compound; theory; remark; result
a-Hf₀.₇₄Sc₀.₂₆Ox; r²SCAN; a learned potential made the glass; εs 20.1
a-Zr₀.₄₆Hf₀.₃₄Sc₀.₂Ox; r²SCAN; a learned potential made the glass; εs 19.9
a-Si₀.₇₈₇N₀.₂₁₃:H (11 at.% H, mass density 2.304 g cm⁻³); r2SCAN with HSE06's shift; "a learned potential made the glass; this method failed a lab check: refractive index"; refractive index n at λ = 633 nm 3.409
a-Al-Hf-Si-Zr-O-N (cation ratio Al:Hf:Si:Zr = 44:24:21:11, N/(N+O) = 0.3); r2SCAN+rVV10; a learned potential made the glass; "mass density ρm 5.234 g cm⁻³; Young modulus 160 GPa; average cation coordination number 4.91; average bond length 1.942 Å; formation energy per atom (E_form) -2.70 eV/atom"